Computed values

We ran transition-state theory with Eckart tunneling on ωB97M-V//ωB97X-D3(BJ) on the gas-phase reaction MoF6 + SiH3NHSiH3 → Mo(N(SiH3)2)F5 + HF (second reactant: a molecular model of an imide bridge; surface modeled: silicon nitride) (remark: not checked against measurements) and found that its log10 of the reaction efficiency k/k_coll at 100 °C in the high-pressure limit is -18.2, its log10 of the reaction efficiency k/k_coll at 200 °C in the high-pressure limit is -15.7, its log10 of the reaction efficiency k/k_coll at 300 °C in the high-pressure limit is -14.0 and its log10 of the reaction efficiency k/k_coll at 400 °C in the high-pressure limit is -12.8. When the reaction PhSH → SPh* + H* (by S-H scission; PhSH = benzenethiol) on clean (110) facet of Mo (1.12 nm² cell, gas at 10 Pa) is calculated with transition-state theory on optB88-vdW//r2SCAN+rVV10 (remark: r2SCAN+rVV10 missed its lab check on sticking probabilities; an upper limit; no saddle was found), the log10 of the reactive sticking coefficient at 250 °C is 0.0. We ran transition-state theory with Eckart tunneling on ωB97M-V//ωB97X-D3(BJ) (ωB97X-V for some structures) on the gas-phase reaction MoOF4 + Si(OH)(CH3)(OSiH3)2 → MoO(OSi(CH3)(OSiH3)2)F3 + HF (second reactant: a molecular model of a silanol beside a methyl; surface modeled: a low-k organosilicate) (remark: not checked against measurements) and found that its log10 of the reaction efficiency k/k_coll at 100 °C in the high-pressure limit is -6.9, its log10 of the reaction efficiency k/k_coll at 200 °C in the high-pressure limit is -6.8, its log10 of the reaction efficiency k/k_coll at 300 °C in the high-pressure limit is -6.8 and its log10 of the reaction efficiency k/k_coll at 400 °C in the high-pressure limit is -6.8. We ran transition-state theory on r2SCAN+rVV10 on the reaction [C4H9O3P]H* + Hf(OtBu)4 → [C4H9O3P]Hf(OtBu)3* + tBuOH (Hf(OtBu)4 = tetrakis(tert-butoxo)hafnium) at a full inhibitor layer of butylphosphonic acid (bound by BuPO3H2 + OH* → PC4H10O3* + H2O; 3.3 per nm²), less one molecule per cell, on amorphous HfO2 with 6.7 OH/nm² (1.19 nm² cell, gas at 10 Pa) (remark: not checked against measurements; one patch of a glass that a learned potential made; with estimated vibrations) and found that its log10 of the reactive sticking coefficient at 250 °C is -6.3. We ran transition-state theory with Eckart tunneling on ωB97M-V//ωB97X-D3(BJ) on TiI4 + SiH2Cl2 → Ti(SiHCl2)I3 + HI (silylation, gas phase) (remark: not checked against measurements) and found that its log10 of the reaction efficiency k/k_coll at 100 °C in the high-pressure limit is -30.0, its log10 of the reaction efficiency k/k_coll at 200 °C in the high-pressure limit is -24.6, its log10 of the reaction efficiency k/k_coll at 300 °C in the high-pressure limit is -21.0 and its log10 of the reaction efficiency k/k_coll at 400 °C in the high-pressure limit is -18.5. When the gas-phase ligand exchange InF3 + BH3 → InHF2 + BH2F is calculated with transition-state theory with Eckart tunneling on ωB97M-V//ωB97X-D3(BJ) (remark: not checked against measurements; in ωB97M-V at 300 °C it's limited by collisions, so only an upper bound; overstated, as the saddle lies below the reactants), the log10 of the reaction efficiency k/k_coll at 100 °C in the high-pressure limit is 0.0, the log10 of the reaction efficiency k/k_coll at 200 °C in the high-pressure limit is 0.0, the log10 of the reaction efficiency k/k_coll at 300 °C in the high-pressure limit is 0.0 and the log10 of the reaction efficiency k/k_coll at 400 °C in the high-pressure limit is 0.0. When the gas-phase abstraction Ru(EtCp)(dmpd) + CH3 → Ru(CH3C(CH2)CHC(CH2)CH2)(EtCp) + CH4 (dmpd: 2,4-dimethylpentadienyl) is calculated with transition-state theory with Eckart tunneling on ωB97M-V//ωB97X-D3(BJ) (remark: not checked against measurements), the log10 of the reaction efficiency k/k_coll at 100 °C in the high-pressure limit is -9.4, the log10 of the reaction efficiency k/k_coll at 200 °C in the high-pressure limit is -8.5, the log10 of the reaction efficiency k/k_coll at 300 °C in the high-pressure limit is -7.8 and the log10 of the reaction efficiency k/k_coll at 400 °C in the high-pressure limit is -7.3. When the reaction O-H* + Hf(NEtMe)4 → O-Hf(NEtMe)3* + HNEtMe (Hf(NEtMe)4 = tetrakis(ethylmethylamido)hafnium) on a-Si2N2O with mixed termination (1.7 NH2 + 3.4 OH + 3.4 NH per nm²) (1.18 nm² cell, gas at 10 Pa) is calculated with transition-state theory on HSE06-D3(BJ)//r2SCAN+rVV10 (remark: r2SCAN+rVV10 missed its lab check on sticking probabilities; an upper limit; its edge-sharing tetrahedra may be unusually reactive; no saddle was found; one patch of a glass that a learned potential made; the slab has a lower form), the log10 of the reactive sticking coefficient at 250 °C is 0.0. When the gas-phase reaction MoF6 + SiH(NH2)3 → MoHF5 + SiF(NH2)3 (second reactant: a molecular model of a hydride on nitride; surface modeled: silicon nitride) is calculated with transition-state theory with Eckart tunneling on ωB97M-V//ωB97X-D3(BJ) (remark: not checked against measurements), the log10 of the reaction efficiency k/k_coll at 100 °C in the high-pressure limit is -9.7, the log10 of the reaction efficiency k/k_coll at 200 °C in the high-pressure limit is -8.8, the log10 of the reaction efficiency k/k_coll at 300 °C in the high-pressure limit is -8.2 and the log10 of the reaction efficiency k/k_coll at 400 °C in the high-pressure limit is -7.8. We ran transition-state theory with Eckart tunneling on ωB97M-V//ωB97X-D3(BJ) on gas-phase NH3 activation by W(CO)5 through oxidative addition to yield WH(NH2)(CO)5 (remark: this method missed its lab check on rates; may be far slower at low pressure; the pair may be trapped as a complex) and found that its log10 of the reaction efficiency k/k_coll at 100 °C in the high-pressure limit is -14.6, its log10 of the reaction efficiency k/k_coll at 200 °C in the high-pressure limit is -12.4, its log10 of the reaction efficiency k/k_coll at 300 °C in the high-pressure limit is -10.9 and its log10 of the reaction efficiency k/k_coll at 400 °C in the high-pressure limit is -9.7. When the reaction N-H* + HfCp(NMe2)3 → N-Hf(C5H5)(NMe2)2* + HNMe2 (HfCp(NMe2)3 = (cyclopentadienyl)tris(dimethylamido)hafnium) at a full inhibitor layer of methanesulfonic acid (bound by MeSO3H + NH2* → CH3SO3* + NH3; 3.4 per nm²), less one molecule per cell, on amorphous Si3N4 with surface densities of 4.3 NH2 and 4.3 NH per nm² (1.16 nm² cell, gas at 10 Pa) is calculated with transition-state theory on HSE06-D3(BJ)//r2SCAN+rVV10 (remark: not checked against measurements; its edge-sharing tetrahedra may be unusually reactive; no saddle was found; one patch of a glass that a learned potential made; the products lie above the transition state; the slab has a lower form; with estimated vibrations), the log10 of the reactive sticking coefficient at 250 °C is -18.5. We ran transition-state theory with Eckart tunneling on ωB97M-V//ωB97X-D3(BJ) on the gas-phase ligand exchange SiHCl3 + Al(CH3)3 → SiHCl2CH3 + Al(CH3)2Cl (remark: not checked against measurements) and found that its log10 of the reaction efficiency k/k_coll at 100 °C in the high-pressure limit is -15.0, its log10 of the reaction efficiency k/k_coll at 200 °C in the high-pressure limit is -13.1, its log10 of the reaction efficiency k/k_coll at 300 °C in the high-pressure limit is -11.8 and its log10 of the reaction efficiency k/k_coll at 400 °C in the high-pressure limit is -10.8. We ran transition-state theory on HSE06-D3(BJ)//r2SCAN+rVV10 on the reaction [C4H10O3P]* + Ru(chd)(CO)3 → [C4H10O3P]Ru(chd)(CO)2* + CO (Ru(chd)(CO)3 = tricarbonyl(1,3-cyclohexadiene)ruthenium) at a full inhibitor layer of butylphosphonic acid (bound by BuPO3H2 + OH* → PC4H10O3* + H2O; 3.4 per nm²), less one molecule per cell, on amorphous SiO2 with 4.1 OH/nm² (1.45 nm² cell, gas at 10 Pa) (remark: not checked against measurements; no saddle was found; one patch of a glass that a learned potential made; the products lie above the transition state; the slab has a lower form; with estimated vibrations) and found that its log10 of the reactive sticking coefficient at 250 °C is -10.7. When the reaction [I]* + HfCl4 → Cl* + [I]HfCl3 at a full inhibitor layer of iodoethane (bound by EtI → C2H4* + I* + ½ H2; 2.7 per nm²) on bare W(110) (1.48 nm² cell, gas at 10 Pa) is calculated with transition-state theory on rev-vdW-DF2//r2SCAN+rVV10 (remark: not checked against measurements; no saddle was found; the products lie above the transition state; with estimated vibrations), the log10 of the reactive sticking coefficient at 250 °C is -7.6. We ran transition-state theory with Eckart tunneling on ωB97M-V//ωB97X-D3(BJ) on the ligand-exchange pathway from TiF4 + Si2H6 to TiHF3 + SiH3SiH2F in the gas phase (remark: not checked against measurements) and found that its log10 of the reaction efficiency k/k_coll at 100 °C in the high-pressure limit is -19.6, its log10 of the reaction efficiency k/k_coll at 200 °C in the high-pressure limit is -16.4, its log10 of the reaction efficiency k/k_coll at 300 °C in the high-pressure limit is -14.3 and its log10 of the reaction efficiency k/k_coll at 400 °C in the high-pressure limit is -12.8. We ran transition-state theory with Eckart tunneling on ωB97M-V//ωB97X-D3(BJ) on the gas-phase protolysis Cu(acac)2 + HCOOH → Cu(HCOO)(acac) + Hacac (Hacac: acetylacetone (enol), acac: acetylacetonate) (remark: this method missed its lab check on rates; overstated, as the saddle lies below the reactants) and found that its log10 of the reaction efficiency k/k_coll at 100 °C in the high-pressure limit is -5.2, its log10 of the reaction efficiency k/k_coll at 200 °C in the high-pressure limit is -5.2, its log10 of the reaction efficiency k/k_coll at 300 °C in the high-pressure limit is -5.3 and its log10 of the reaction efficiency k/k_coll at 400 °C in the high-pressure limit is -5.3. When the gas-phase reaction RuO4 + SiF(OH)(OSiH3)2 → RuO3(OSiF(OSiH3)2)(OH) (second reactant: a molecular model of a silanol beside a fluoride; surface modeled: silica) is calculated with transition-state theory with Eckart tunneling on ωB97M-V//ωB97X-D3(BJ) (remark: not checked against measurements), the log10 of the reaction efficiency k/k_coll at 100 °C in the high-pressure limit is -22.2, the log10 of the reaction efficiency k/k_coll at 200 °C in the high-pressure limit is -18.8, the log10 of the reaction efficiency k/k_coll at 300 °C in the high-pressure limit is -16.6 and the log10 of the reaction efficiency k/k_coll at 400 °C in the high-pressure limit is -15.1. We ran transition-state theory with Eckart tunneling on ωB97M-V//ωB97X-D3(BJ) on the gas-phase protolysis AlH(CH3)2 + CH3OH → AlH(CH3O)(CH3) + CH4 (remark: this method missed its lab check on rates; overstated, as the saddle lies below the reactants) and found that its log10 of the reaction efficiency k/k_coll at 100 °C in the high-pressure limit is -2.8, its log10 of the reaction efficiency k/k_coll at 200 °C in the high-pressure limit is -3.3, its log10 of the reaction efficiency k/k_coll at 300 °C in the high-pressure limit is -3.6 and its log10 of the reaction efficiency k/k_coll at 400 °C in the high-pressure limit is -3.7. When the gas-phase reaction MoH2Cp2 + C6H5OH → MoH(OC6H5)Cp2 + H2 (second reactant: a molecular model of a phenolic hydroxyl; surface modeled: an oxidised carbon mask, or a resist) is calculated with transition-state theory with Eckart tunneling on ωB97M-V//ωB97X-D3(BJ) (remark: not checked against measurements), the log10 of the reaction efficiency k/k_coll at 100 °C in the high-pressure limit is -29.6, the log10 of the reaction efficiency k/k_coll at 200 °C in the high-pressure limit is -24.5, the log10 of the reaction efficiency k/k_coll at 300 °C in the high-pressure limit is -21.3 and the log10 of the reaction efficiency k/k_coll at 400 °C in the high-pressure limit is -18.9. When the gas-phase reaction MoO2Cl2 + CH3OH → MoO2(CH3O)Cl + HCl is calculated with transition-state theory with Eckart tunneling on ωB97M-V//ωB97X-D3(BJ) (remark: this method missed its lab check on rates), the log10 of the reaction efficiency k/k_coll at 100 °C in the high-pressure limit is -9.0, the log10 of the reaction efficiency k/k_coll at 200 °C in the high-pressure limit is -8.2, the log10 of the reaction efficiency k/k_coll at 300 °C in the high-pressure limit is -7.6 and the log10 of the reaction efficiency k/k_coll at 400 °C in the high-pressure limit is -7.2. When the reaction Mo(NtBu)2(NMe2)2 → Mo(NtBu)2(NMe2)* + NMe2* (Mo(NtBu)2(NMe2)2 = bis(tert-butylimido)bis(dimethylamido)molybdenum) at a full inhibitor layer of butanal (bound by butanal → C4H7O* + ½ H2; 5.6 per nm²) on clean (100)-oriented TiN surface (1.78 nm² cell, gas at 10 Pa) is calculated with transition-state theory on r2SCAN+rVV10 (remark: not checked against measurements; from a constrained structure, not a true saddle; the inhibitors move aside, over an unknown barrier; with estimated vibrations), the log10 of the reactive sticking coefficient at 250 °C is -48.3. When the gas-phase ligand exchange Ru(C2H5)Cp(CO)2 + BH3 → RuHCp(CO)2 + BH2CH2CH3 is calculated with transition-state theory with Eckart tunneling on ωB97M-V//ωB97X-D3(BJ) (remark: not checked against measurements; part of the path wasn't followed, so the barrier may be higher), the log10 of the reaction efficiency k/k_coll at 100 °C in the high-pressure limit is -15.0, the log10 of the reaction efficiency k/k_coll at 200 °C in the high-pressure limit is -12.8, the log10 of the reaction efficiency k/k_coll at 300 °C in the high-pressure limit is -11.4 and the log10 of the reaction efficiency k/k_coll at 400 °C in the high-pressure limit is -10.3. We ran transition-state theory with Eckart tunneling on ωB97M-V//ωB97X-D3(BJ) on the gas-phase protolysis Ir(C2H4)2Cp + HI → Ir(C2H4)2I + CpH (remark: this method missed its lab check on rates) and found that its log10 of the reaction efficiency k/k_coll at 100 °C in the high-pressure limit is -18.8, its log10 of the reaction efficiency k/k_coll at 200 °C in the high-pressure limit is -15.8, its log10 of the reaction efficiency k/k_coll at 300 °C in the high-pressure limit is -13.9 and its log10 of the reaction efficiency k/k_coll at 400 °C in the high-pressure limit is -12.5. When the gas-phase reaction Ti(N(CH3)2)4 + SiH(NH2)3 → TiH(N(CH3)2)3 + Si(NH2)3(N(CH3)2) (second reactant: a molecular model of a hydride on nitride; surface modeled: silicon nitride) is calculated with transition-state theory with Eckart tunneling on ωB97M-V//ωB97X-D3(BJ) (remark: not checked against measurements), the log10 of the reaction efficiency k/k_coll at 100 °C in the high-pressure limit is -15.0, the log10 of the reaction efficiency k/k_coll at 200 °C in the high-pressure limit is -13.3, the log10 of the reaction efficiency k/k_coll at 300 °C in the high-pressure limit is -12.2 and the log10 of the reaction efficiency k/k_coll at 400 °C in the high-pressure limit is -11.4. We ran transition-state theory with Eckart tunneling on ωB97M-V//ωB97X-D3(BJ) on the gas-phase ligand exchange Al(CH3CH(CH3)O)(CH3)2 + SiH2Cl2 → Al(CH3CH(CH3)O)(CH3)Cl + SiH2ClCH3 (remark: not checked against measurements) and found that its log10 of the reaction efficiency k/k_coll at 100 °C in the high-pressure limit is -16.7, its log10 of the reaction efficiency k/k_coll at 200 °C in the high-pressure limit is -14.6, its log10 of the reaction efficiency k/k_coll at 300 °C in the high-pressure limit is -13.3 and its log10 of the reaction efficiency k/k_coll at 400 °C in the high-pressure limit is -12.3. When the reaction TiI4 → TiI3* + I* on clean (0001) facet of Ru (1.01 nm² cell, gas at 10 Pa) is calculated with transition-state theory on optB88-vdW//r2SCAN+rVV10 (remark: r2SCAN+rVV10 missed its lab check on sticking probabilities; a lower path may exist), the log10 of the reactive sticking coefficient at 250 °C is 0.0. We ran transition-state theory with Eckart tunneling on ωB97M-V//ωB97X-D3(BJ) (ωB97X-V for some structures) on the gas-phase reaction MoOCl4 + Si(OH)(OSiH3)3 → Mo(OSi(OSiH3)3)(OH)Cl4 (second reactant: a molecular model of a lone silanol; surface modeled: silica) (remark: not checked against measurements) and found that its log10 of the reaction efficiency k/k_coll at 100 °C in the high-pressure limit is -20.5, its log10 of the reaction efficiency k/k_coll at 200 °C in the high-pressure limit is -17.8, its log10 of the reaction efficiency k/k_coll at 300 °C in the high-pressure limit is -16.0 and its log10 of the reaction efficiency k/k_coll at 400 °C in the high-pressure limit is -14.7. We ran transition-state theory with Eckart tunneling on ωB97M-V//ωB97X-D3(BJ) on the gas-phase reaction RhF6 + HI → RhF5I + HF (remark: this method missed its lab check on rates; in ωB97M-V at 300 °C it's limited by collisions, so only an upper bound; needs a change of spin, so may be far slower; overstated, as the saddle lies below the reactants; a path in another spin may be far faster) and found that its log10 of the reaction probability per collision (100 °C, quartet path, high-pressure limit) is 0.0, its log10 of the reaction probability per collision (200 °C, quartet path, high-pressure limit) is 0.0, its log10 of the reaction probability per collision (300 °C, quartet path, high-pressure limit) is 0.0 and its log10 of the reaction probability per collision (400 °C, quartet path, high-pressure limit) is 0.0. We ran transition-state theory with Eckart tunneling on ωB97M-V//ωB97X-D3(BJ) on the gas-phase protolysis MoH2Cp2 + N2H4 → MoH2(NH2NH)Cp + CpH (remark: this method missed its lab check on rates) and found that its log10 of the reaction efficiency k/k_coll at 100 °C in the high-pressure limit is -27.6, its log10 of the reaction efficiency k/k_coll at 200 °C in the high-pressure limit is -22.9, its log10 of the reaction efficiency k/k_coll at 300 °C in the high-pressure limit is -19.8 and its log10 of the reaction efficiency k/k_coll at 400 °C in the high-pressure limit is -17.6. We ran transition-state theory with Eckart tunneling on ωB97M-V//ωB97X-D3(BJ) on the gas-phase reaction CoCp(CO) + B(OH)(OSiH3)2 → CoH(OB(OSiH3)2)Cp(CO) (second reactant: a molecular model of boron's hydroxyl; surface modeled: silica) (remark: not checked against measurements; needs a change of spin, so may be far slower) and found that its log10 of the per-collision reaction probability for the singlet pathway at 100 °C in the high-pressure limit is -20.1, its log10 of the per-collision reaction probability for the singlet pathway at 200 °C in the high-pressure limit is -17.5, its log10 of the per-collision reaction probability for the singlet pathway at 300 °C in the high-pressure limit is -15.7 and its log10 of the per-collision reaction probability for the singlet pathway at 400 °C in the high-pressure limit is -14.4. We ran transition-state theory on ωB97M-V//r2SCAN+rVV10 on the reaction OH* + BuSH → SBu* + H2O (BuSH = butanethiol) on hexagonal La2O3(0001) surface with a hydroxyl density of 10.0 OH/nm² (1.20 nm² cell, gas at 10 Pa) (remark: r2SCAN+rVV10 missed its lab check on sticking probabilities; an upper limit; no saddle was found; the slab has a lower form; the surface has many forms, and lower ones may exist) and found that its log10 of the reactive sticking coefficient at 250 °C is -0.1. When gas-phase NH3 activation by MoI4 through oxidative addition to yield MoH(NH2)I4 is calculated with transition-state theory with Eckart tunneling on ωB97M-V//ωB97X-D3(BJ) (remark: this method missed its lab check on rates; needs a change of spin, so may be far slower; may be far slower at low pressure), the log10 of the per-collision reaction probability for the singlet pathway at 100 °C in the high-pressure limit is -28.1, the log10 of the per-collision reaction probability for the singlet pathway at 200 °C in the high-pressure limit is -23.1, the log10 of the per-collision reaction probability for the singlet pathway at 300 °C in the high-pressure limit is -19.8 and the log10 of the per-collision reaction probability for the singlet pathway at 400 °C in the high-pressure limit is -17.4.